[r²SCAN with HSE06 band edges] rhombohedral YOF, P on the F site, using elemental reference phases for the atomic chemical potentials (remark: an unsure finite-size correction; not checked against measurements): equilibrium charge state for a mid-gap Fermi level = 4 e
[PBEsol on HSE06 geometries] monoclinic HfO2, Sc–W complex (Sc(Hf)–W(Hf)), charge -1, spin 1, about C1 symmetry, nucleus: Hf with 7 O at 2.05 to 2.25 Å, 3.41 Å from the atom with the most spin: ∫(ρ↑ − ρ↓) dV over the atom's Voronoi cell = 0.009 electrons
[HSE06 (relaxed in HSE06)] H interstitial in amorphous Al-Sn-Zn-O (Al:Sn:Zn = 1:2:4), mean across sites (remark: a learned potential made the glass; not checked against measurements; some of its traps are shallow in r2SCAN, and may ionise in a larger cell): E(OH beside 2 trapped e⁻) − E(hydride) at charge -1 = -0.77 eV
[rev-vdW-DF2] Nb on one N site 2.1 Å below the TiN(100) surface (remark: metastable, as a structure with a displaced host atom lies over 1 eV lower): signed vertical distance of Nb above the clean slab's top atoms = -2.49 Å, shift of Nb from its lattice site = 0.79 Å, distance from the niobium atom to its nearest titanium neighbor = 2.19 Å, distance from the niobium atom to its nearest nitrogen neighbor = 2.33 Å, Bader net atomic charge Q(Nb) = -0.19 e, maximum relaxation distance of any host atom = 0.51 Å